Relaxed structures from a DFT study of Ga on Si's site near the interface of Si3N4 on the polar faces of Al0.25Ga0.75N

They can include metastable forms and reference structures, such as a clean host or a free molecule. Learned potentials proposed many of the starting structures, and made any amorphous part.

A periodic cell (Al40Ga111H42N292Si99, net moment 1 μB), relaxed in HSE06:
584
Lattice="11.0371 11.4701 0 -11.9201 11.4701 0 -0.3003 -0.2072 23.7841" pbc="T T T"
H -4.181 10.312 0.019
H 7.31 10.328 0.023
N 0.037 6.626 0.524
N -1.717 12.667 0.47
N 9.759 12.679 0.464
N -0.4 18.102 0.534
N -2.29 4.399 0.64
N -2.74 15.879 0.677
N 2.124 8.889 0.846
N -0.914 9.676 0.827
N -7.166 11.068 0.772
N 4.301 11.069 0.766
N -4.915 13.447 0.81
N 6.542 13.448 0.794
N -8.052 14.173 0.842
N 3.385 14.18 0.83
N 0.311 14.991 0.834
N -5.818 16.494 0.766
N 5.635 16.502 0.759
N -1.355 21.154 0.834
N -3.171 7.366 0.913
N -6.234 8.041 0.923
N 5.246 8.035 0.917
N -3.61 18.842 0.923
N 1.683 20.369 0.852
N 0.76 3.495 1.014
N 3.105 5.787 0.984
N -4.003 10.415 1.006
N 7.472 10.422 1.012
N -10.284 11.883 0.981
N 1.196 11.879 0.957
N 2.658 17.275 0.964
Ga -3.166 13.966 1.245
Ga 8.288 13.963 1.246
Ga -1.332 7.851 1.332
Al -2.224 10.966 1.317
Al 9.251 10.964 1.331
Ga -1.777 19.326 1.338
Al 0.416 1.677 1.405
Ga -0.506 4.87 1.408
Ga -3.654 5.572 1.433
Ga 1.79 7.035 1.371
Al 0.841 10.181 1.423
Ga -5.376 11.742 1.425
Ga 6.09 11.74 1.421
Ga -8.55 12.363 1.439
Ga 2.921 12.357 1.437
Al -0.033 13.144 1.353
Ga -6.216 14.659 1.409
Ga 5.238 14.661 1.39
Ga -0.965 16.342 1.395
Ga -4.08 17.042 1.444
Ga 1.347 18.52 1.377
Al 0.402 21.657 1.437
Ga 2.595 4.071 1.491
Al 4.769 6.259 1.458
Ga -4.489 8.629 1.546
Ga 6.989 8.627 1.545
Ga -7.576 9.33 1.503
Ga 3.9 9.32 1.495
Ga 2.136 15.563 1.458
Al 4.316 17.743 1.464
N -2.248 10.935 3.235
N 9.227 10.935 3.241
N 8.352 13.983 3.248
N 0.355 1.732 3.315
N -0.525 4.853 3.327
N -1.375 7.839 3.292
N 0.863 10.071 3.33
N -0.08 13.224 3.27
N -3.12 13.984 3.255
N 5.219 14.789 3.35
N -0.953 16.315 3.308
N -1.815 19.31 3.297
N 0.422 21.537 3.342
N 2.591 4.047 3.438
N -3.653 5.54 3.353
N 4.833 6.326 3.379
N 1.733 7.106 3.373
N -7.579 9.318 3.427
N 3.899 9.317 3.42
N -5.389 11.671 3.374
N 6.085 11.673 3.368
N -8.422 12.419 3.391
N 3.054 12.421 3.382
N -6.248 14.789 3.367
N 2.135 15.522 3.405
N -4.089 17.016 3.369
N 4.384 17.797 3.379
N 1.293 18.579 3.374
N -4.527 8.609 3.453
N 6.951 8.611 3.453
Al 3.047 5.825 3.924
Ga -0.93 9.645 3.93
Ga -10.226 11.907 3.933
Ga 1.246 11.913 3.915
Ga -1.818 12.71 3.942
Ga -4.914 13.479 3.93
Ga 6.554 13.481 3.925
Al 2.599 17.296 3.923
Ga -1.371 21.114 3.938
Ga 0.804 3.516 3.962
Ga -2.276 4.284 3.956
Ga -0.032 6.608 3.999
Ga -3.145 7.338 3.975
Al -6.26 8.077 4.018
Al 5.218 8.075 4.016
Al 2.14 8.847 3.997
Ga -4.021 10.432 3.971
Ga 7.452 10.431 3.971
Ga -7.129 11.14 4.04
Ga 4.345 11.138 4.035
Ga 9.653 12.706 3.958
Ga -8.005 14.217 4.002
Ga 3.462 14.222 3.987
Ga 0.363 14.988 3.964
Ga -2.713 15.755 3.952
Al -5.826 16.523 3.98
Al 5.646 16.522 3.972
Ga -0.473 18.075 3.995
Ga -3.587 18.81 3.98
Al 1.701 20.318 4.004
N 2.559 17.309 5.849
N -1.385 1.223 5.906
N 0.775 3.541 5.923
N -2.229 4.295 5.904
N 3.003 5.843 5.853
N -0.03 6.558 5.948
N -3.142 7.355 5.911
N -6.283 8.125 5.896
N 5.195 8.127 5.895
N -9.312 8.847 5.904
N 2.166 8.849 5.898
N -0.942 9.648 5.881
N -4.052 10.451 5.922
N 7.423 10.453 5.922
N -10.221 11.925 5.904
N 1.255 11.928 5.889
N -1.82 12.694 5.894
N -4.927 13.424 5.904
N 6.547 13.426 5.897
N -8.018 14.214 5.942
N 3.455 14.217 5.928
N 0.335 15.011 5.919
N -2.665 15.768 5.902
N -5.809 16.51 5.865
N 5.668 16.509 5.856
N -0.471 18.026 5.944
N -3.583 18.828 5.915
N -1.384 21.119 5.888
N -7.105 11.125 5.99
N 4.37 11.126 5.984
Ga -2.719 2.496 6.518
Ga 2.571 4.048 6.519
Al -0.494 4.798 6.523
Ga -3.605 5.554 6.499
Ga -6.703 6.316 6.514
Ga 4.776 6.317 6.517
Al 1.725 7.091 6.492
Ga -1.364 7.871 6.534
Ga -4.5 8.641 6.504
Ga 6.977 8.641 6.506
Al -7.581 9.361 6.526
Al 3.896 9.361 6.523
Ga 0.833 10.143 6.546
Ga -2.265 10.914 6.543
Ga 9.21 10.912 6.549
Al -5.368 11.68 6.533
Al 6.107 11.681 6.531
Ga -3.154 13.966 6.514
Ga -6.246 14.725 6.537
Ga 5.228 14.726 6.531
Ga 2.129 15.518 6.521
Al -0.935 16.269 6.524
Ga -4.043 17.026 6.5
Al 1.282 18.56 6.493
Ga -1.806 19.341 6.536
Ga 0.388 1.735 6.558
Ga -10.645 10.142 6.554
Ga -8.462 12.43 6.571
Ga 3.013 12.431 6.562
Ga -0.054 13.205 6.556
N -0.487 4.788 8.419
N -3.652 5.552 8.433
N 1.727 7.093 8.382
N -4.532 8.624 8.448
N 6.947 8.625 8.45
N -7.555 9.326 8.415
N 3.924 9.327 8.413
N -5.381 11.684 8.437
N 6.096 11.685 8.435
N -0.927 16.258 8.42
N -4.091 17.022 8.435
N 1.286 18.562 8.382
N 0.418 1.698 8.529
N -2.722 2.5 8.457
N 2.613 4.006 8.482
N -6.651 6.312 8.473
N 4.829 6.313 8.476
N -1.373 7.909 8.474
N -10.632 10.187 8.525
N 0.847 10.189 8.518
N -2.266 10.913 8.494
N 9.211 10.911 8.498
N -8.495 12.468 8.531
N 2.983 12.469 8.524
N -0.023 13.169 8.526
N -3.16 13.97 8.455
N -6.285 14.752 8.494
N 5.19 14.752 8.489
N 2.17 15.475 8.481
N -1.813 19.378 8.476
Ga -2.279 4.309 9.028
Al -5.372 5.03 9.05
Ga -0.038 6.601 9.023
Ga -3.165 7.358 9.015
Al -6.255 8.086 9.028
Al 5.224 8.087 9.028
Ga -2.72 15.779 9.03
Ga -0.479 18.07 9.026
Ga -3.606 18.828 9.017
Ga -1.39 1.233 9.108
Ga 0.845 3.513 9.129
Ga 3.023 5.812 9.089
Ga -9.323 8.854 9.111
Ga 2.155 8.855 9.107
Ga -4.05 10.406 9.085
Ga 7.427 10.407 9.086
Ga -7.166 11.131 9.066
Ga 4.311 11.131 9.063
Ga -1.831 12.704 9.108
Ga -4.937 13.467 9.092
Ga 6.539 13.467 9.092
Al -8.021 14.227 9.103
Al 3.457 14.226 9.101
Ga 0.403 14.983 9.13
Al -5.812 16.501 9.052
Ga 2.581 17.282 9.089
Ga -0.918 9.692 9.189
Al -10.202 11.921 9.168
Al 1.277 11.921 9.165
Ga -1.36 21.161 9.193
N -5.352 4.998 10.943
N -0.018 6.641 10.947
N -3.137 7.379 10.922
N -6.268 8.082 10.915
N 5.212 8.084 10.915
N -5.791 16.47 10.946
N -0.46 18.11 10.949
N -3.578 18.85 10.924
N -2.283 4.312 10.95
N 2.965 5.841 11.036
N -4.048 10.409 11.047
N 7.43 10.411 11.049
N -7.213 11.045 11.005
N 4.266 11.046 11.003
N -8.017 14.234 11.002
N 3.461 14.234 11
N -2.724 15.783 10.953
N 2.522 17.31 11.035
N -1.411 1.294 11.051
N 0.82 3.496 11.126
N -9.302 8.805 11.078
N 2.178 8.805 11.074
N -10.233 11.921 11.091
N 1.245 11.921 11.087
N -1.852 12.764 11.051
N -4.881 13.449 11.062
N 6.595 13.449 11.062
N 0.378 14.966 11.126
N -0.922 9.753 11.208
N -1.364 21.224 11.21
Ga -0.51 4.864 11.522
Ga -0.952 16.335 11.526
Al 0.354 1.708 11.644
Al -2.693 2.578 11.574
Ga -3.619 5.618 11.577
Ga -6.697 6.269 11.555
Ga 4.783 6.271 11.556
Ga -1.382 7.898 11.6
Ga -4.497 8.594 11.562
Ga 6.983 8.595 11.563
Al -7.553 9.263 11.599
Al 3.926 9.263 11.598
Ga -5.455 11.637 11.591
Ga 6.023 11.637 11.593
Al -0.088 13.178 11.644
Al -3.134 14.049 11.576
Ga -6.251 14.698 11.627
Ga 5.227 14.698 11.627
Ga -4.059 17.09 11.582
Ga -1.823 19.369 11.602
Al 1.668 7.071 11.672
Ga -8.444 12.436 11.704
Ga 3.033 12.435 11.703
Al 1.227 18.541 11.675
Ga 2.604 4.057 11.779
Ga -2.348 11.026 11.753
Ga 9.131 11.027 11.753
Ga 2.162 15.526 11.779
Ga -10.538 10.117 11.866
Ga 0.942 10.116 11.861
H 0.235 1.509 13.223
H -0.206 12.979 13.223
H -8.21 12.593 13.286
H 3.266 12.591 13.285
N -2.536 2.946 13.379
N -0.684 5.2 13.448
N -4.507 8.274 13.448
N -5.827 11.497 13.423
N 5.653 11.498 13.426
N -2.98 14.42 13.382
N -3.405 5.766 13.49
N -6.473 6.102 13.452
N 5.01 6.106 13.453
N 1.386 7.158 13.544
N -1.495 7.811 13.492
N 6.976 8.28 13.45
N 4.054 8.689 13.55
N -1.126 16.672 13.453
N -3.844 17.242 13.497
N 0.944 18.627 13.546
N -1.934 19.286 13.494
N -7.429 8.688 13.552
N 2.948 4.284 13.655
N -6.351 14.611 13.73
N 5.128 14.611 13.731
N 2.505 15.75 13.656
N -9.914 9.833 13.816
N 1.572 9.834 13.806
N -2.903 11.478 13.804
N 8.577 11.478 13.807
H -0.02 4.535 13.871
Si -2.328 4.566 13.922
H -7.221 9.62 13.943
H 4.259 9.622 13.94
H -5.381 14.864 13.944
H 6.098 14.867 13.945
Si -2.769 16.039 13.928
H -0.461 16.008 13.877
Si -3.091 7.408 14.001
Si -5.998 7.613 14.037
Si 5.486 7.617 14.038
Si -3.529 18.884 14.007
Si -0.221 6.84 14.109
Si -0.662 18.314 14.113
Si -7.372 16.125 14.212
Si 4.104 16.123 14.214
H 0.454 2.653 14.299
Si 2.379 8.349 14.308
H 0.007 14.123 14.301
Si 1.933 19.819 14.311
H -2.163 10.986 14.356
H 9.315 10.986 14.36
Si -4.526 11.199 14.486
Si 6.955 11.2 14.488
Si -6.313 12.826 14.452
Si 5.169 12.829 14.455
Si -3.08 13.2 14.564
Si 8.4 13.2 14.564
N 0.555 3.393 15.002
N 0.111 14.862 15.005
Si 2.174 3.911 15.122
Si -10.584 10.609 15.112
Si 0.897 10.61 15.1
N -4.659 12.864 15.147
N 6.822 12.867 15.15
Si 1.729 15.38 15.121
N -10.393 12.281 15.376
N 1.086 12.281 15.37
N -0.806 10.659 15.519
N -1.249 22.132 15.537
N -2.277 4.319 15.588
N -2.716 15.792 15.595
N -5.801 7.659 15.748
N 5.688 7.667 15.749
N -3.025 7.854 15.707
N -8.553 14.221 15.704
N 2.925 14.22 15.704
N -3.458 19.336 15.713
N -1.378 1.844 15.762
N -4.898 10.184 15.781
N 6.588 10.193 15.791
N -7.263 11.95 15.765
N 4.22 11.956 15.771
N -1.82 13.314 15.761
N -0.393 6.789 15.861
N -7.223 16.313 15.941
N 4.253 16.312 15.946
N -0.833 18.27 15.865
Si -0.863 3.464 16.013
N -8.683 8.054 16.003
N 2.806 8.055 15.999
Si -1.304 14.934 16.022
Si -0.093 0.82 16.132
Si -0.537 12.285 16.125
Si -8.896 12.66 16.14
Si 2.581 12.658 16.137
H -2.438 5.111 16.194
H -2.875 16.585 16.201
N 1.496 16.731 16.246
N 1.941 5.259 16.252
Si -4.454 8.595 16.28
Si 7.033 8.602 16.288
Si -1.68 7.584 16.738
Si -7.117 7.938 16.739
Si 4.371 7.94 16.739
N 1.28 10.028 16.736
Si -2.117 19.066 16.748
N -10.2 10.032 16.752
Si -6.215 10.875 16.773
Si 5.269 10.88 16.779
Si -7.388 14.824 16.836
Si 4.085 14.823 16.841
H -5.503 13.538 16.924
H 5.97 13.54 16.935
Si 0.484 5.754 17.001
Si 0.043 17.23 17.002
Si 3.437 5.403 17.052
Si -0.37 10.205 17.137
Si 2.987 16.871 17.05
Si -0.811 21.684 17.155
Si -8.976 9.169 17.445
Si 2.507 9.172 17.434
N -7.245 9.582 17.37
N 4.239 9.587 17.37
N -0.42 4.217 17.458
N -0.853 15.693 17.462
N -6.233 13.841 17.572
N 5.241 13.844 17.586
H -4.681 6.068 17.682
H -5.109 17.528 17.682
N -1.187 8.919 17.771
N -0.589 11.79 17.849
N -9.332 12.838 17.782
N 2.139 12.832 17.78
N -1.627 20.401 17.795
N -0.147 0.332 17.861
N -2.085 6.433 17.932
N 4.059 6.712 17.939
N -2.519 17.914 17.94
N 3.596 18.182 17.944
N -4.407 8.778 17.995
N 7.082 8.785 18.003
N -5.09 11.601 18.025
N 6.396 11.607 18.042
N 3.498 4.016 18.057
N 3.041 15.483 18.056
H -9.868 12.094 18.2
H 1.573 12.099 18.177
N 0.589 6.743 18.44
N 0.155 18.228 18.435
H 8.277 13.613 18.547
Si -3.56 6.01 18.634
H -3.194 13.629 18.559
Si -3.991 17.468 18.639
Si -4.123 10.372 18.721
Si 7.363 10.376 18.738
Si -9.23 14.205 18.798
Si 2.226 14.203 18.79
Si -1.444 3.904 18.881
Si -1.857 15.37 18.898
N -1.846 2.223 18.979
Si -6.037 12.763 19.007
Si 5.446 12.768 19.018
N -2.267 13.69 18.969
N -3.151 4.444 19.192
Si -0.923 6.512 19.225
N -9.38 8.852 19.185
N 2.102 8.857 19.166
N -3.56 15.909 19.19
Si -1.356 17.995 19.226
Si -1.113 0.708 19.271
N -2.512 10.683 19.335
Si -1.561 12.161 19.263
N 8.977 10.695 19.365
Si -1.384 9.306 19.465
Si -1.818 20.783 19.494
Si -4.989 8.135 19.552
Si 6.499 8.129 19.558
Si 4.27 6.284 19.659
Si 3.812 17.762 19.662
N 1.331 3.039 19.838
Si 1.596 7.281 19.779
N -6.937 11.387 19.803
N 4.536 11.405 19.814
N 0.863 14.507 19.828
Si 1.151 18.744 19.784
N -0.571 4.966 19.924
N -8.052 13.744 19.942
N -0.988 16.458 19.927
N 3.382 13.754 19.958
N -6.493 16.381 20.02
N 4.947 16.386 20.02
N 2.566 5.885 20.099
N -3.996 6.87 20.087
N -1.599 7.784 20.15
N -6.594 7.933 20.106
N 4.891 7.931 20.108
N 2.11 17.34 20.123
N -4.424 18.334 20.089
N -4.837 9.755 20.163
N 6.637 9.751 20.17
N -5.501 13.959 20.218
N 5.947 13.978 20.239
N -2.027 19.258 20.173
Si -4.42 4.099 20.277
N -9.763 11.787 20.347
Si -4.806 15.531 20.288
N -0.04 9.906 20.406
Si -9.753 10.068 20.427
Si 1.705 10.069 20.406
N 1.689 11.796 20.352
N -0.473 21.385 20.446
Si 1.13 4.674 20.456
Si 0.682 16.136 20.466
Si -6.695 9.736 20.648
Si 4.769 9.733 20.643
Si -7.007 14.838 20.61
Si 4.431 14.842 20.614
Si -8.125 12.195 20.66
Si 3.322 12.198 20.651
Si 1.186 1.611 20.933
H -0.398 10.716 20.925
Si 0.678 13.073 20.901
N -0.493 1.017 21.033
N -0.939 12.408 20.99
H -0.825 22.179 20.985
Si -2.8 7.392 21.3
H 0.134 8.265 21.319
Si -3.234 18.831 21.316
N 0.676 7.407 21.378
N 0.25 18.839 21.4
H -0.3 19.695 21.354
N -8.336 9.882 21.525
N 3.124 9.892 21.505
Si 7.232 10.044 21.778
Si -4.218 10.089 21.762
N -4.219 4.417 22.02
N -3.549 11.744 22.017
N 7.912 11.681 22.034
N -4.56 15.799 22.028
N 0.811 4.912 22.124
N -1.952 6.048 22.195
N -3.276 8.747 22.175
N 8.177 8.708 22.189
N 0.331 16.299 22.181
N -2.371 17.497 22.209
N -5.939 10.114 22.254
N 5.508 10.122 22.254
H -4.357 12.298 22.318
H 7.108 12.26 22.296
N -7.747 12.4 22.32
N 3.618 12.408 22.329
N -7.375 15.105 22.267
N 4.023 15.119 22.262
N 1.835 2.209 22.376
N -1.621 2.984 22.385
H 5.477 6.138 22.397
H -6.157 6.168 22.41
Si 9.323 12.649 22.397
Si -2.112 12.722 22.373
N 1.213 13.759 22.395
N -1.811 14.502 22.382
Si -0.158 6.253 22.471
Si -0.609 17.71 22.493
Si -2.633 4.495 22.67
Si -2.957 15.873 22.687
Si -7.404 10.812 22.806
Si 4.035 10.819 22.799
Si -6.14 16.217 22.793
Si 5.241 16.258 22.788
Ga 0.455 3.335 22.947
Si -8.43 13.853 22.9
Si 2.96 13.873 22.895
Si -0.078 14.819 22.895
H 1.889 8.67 23.609
H -1.261 9.452 23.589
H 1.452 20.155 23.617
H -1.695 20.926 23.596
H -3.523 7.337 23.689
H -6.507 7.886 23.688
H 4.977 7.878 23.681
H -3.963 18.802 23.697
